Computed values

r2SCAN run on calcium indate (Fd-3m) finished: orientationally averaged electronic relative permittivity εr,∞ = 3.715, static refractive index n(0) averaged over directions = 1.927, ne − no = 0.000
AK13 run on BaGaH5 (P2_1) finished: orientationally averaged electronic relative permittivity εr,∞ = 3.128, static refractive index n(0) averaged over directions = 1.769
PBEsol run on ordered Hg0.25Zn0.75Te (Cm) (remark: doubtful) finished: orientationally averaged electronic relative permittivity εr,∞ = 10.12, static refractive index n(0) averaged over directions = 3.181
PBEsol run on CaZnO2 (Pnma) finished: orientationally averaged electronic relative permittivity εr,∞ = 4.473, mean κ_lat (T = 300 K) = 3.127 W/(m K), isotopically pure lattice thermal conductivity κ_pure at 300 K, averaged over x, y and z = 3.157 W/(m K), static refractive index n(0) averaged over directions = 2.115
PBEsol run on Y2ScInN4 (Pmm2) (remark: doubtful) finished: orientationally averaged electronic relative permittivity εr,∞ = 10.40, static refractive index n(0) averaged over directions = 3.225
r²SCAN+D4 run on Sr4As2ClBr (P2/m), -1% equibiaxial strain in (100) finished: orientationally averaged electronic relative permittivity εr,∞ = 5.078, static refractive index n(0) averaged over directions = 2.253
PBEsol run on Cs4Rb2OTe2 (C2/m) finished: orientationally averaged electronic relative permittivity εr,∞ = 4.504, static refractive index n(0) averaged over directions = 2.122
PBEsol run on MgZn2In2O6 (R3m), +1% equibiaxial strain in (11-20) (remark: doubtful) finished: orientationally averaged electronic relative permittivity εr,∞ = 4.714, static refractive index n(0) averaged over directions = 2.171